Formula & Symmetry & System & Method & Remark & Result & experiment \\
\hline
L12 Ag$_{3}$In & - & at 10 GPa & CHGNet 0.3.0 (machine-learned potential) & without LO-TO splitting & highest-frequency Γ mode without LO–TO splitting 174 1/cm & - \\
ordered Hf$_{0.5}$Zr$_{0.5}$Si$_{0.5}$Ge$_{0.5}$O$_{4}$ & No. 119 & - & PBE & - & electron effective mass m* 1.60 m₀ & - \\
Au$_{4}$In$_{7}$Sb & No. 38 & - & PET-OMAD-S (machine-learned potential) & without LO-TO splitting & highest-frequency Γ mode without LO–TO splitting 147 1/cm & - \\
ordered Ga$_{0.75}$Al$_{0.25}$P$_{0.25}$Sb$_{0.75}$ & No. 156 & - & PBE & - & formation energy per atom -0.16 eV per atom & - \\
Co$_{3}$FeMnNi$_{3}$ & No. 115 & ε$_{biax}$ = -2% in the (001) plane & PBEsol & - & density of states within about 0.2 eV of the Fermi energy 1.209 states/eV per atom; degree of spin polarisation around E$_{F}$ -4.79 %; maximum site-projected spin moment 2.718 Bohr magnetons; E$_{strain}$ 7.343 meV atom⁻¹; direction-averaged in-plane stress σ$_{ip}$ (positive for tension) -5.695 GPa & - \\
CdCu$_{5}$O$_{6}$ & No. 8 & - & PBE+D3(BJ) & - & density of states within about 0.4 eV of the Fermi energy 0.509 states/eV per atom & - \\
Li$_{4}$Mn$_{3}$O$_{12}$Sc$_{3}$ & No. 22 & - & PBE+U & - & net spin moment 0.46 Bohr magnetons per atom & - \\
quartz (silicon dioxide) & No. 154 & ε$_{biax}$ = -0.75% in the (11$\bar{2}$0) plane & HSE03 & - & computed electronic band gap 7.48 eV & unstrained SiO2 (quartz, P3121): band gap 9.0 eV (approximate) \\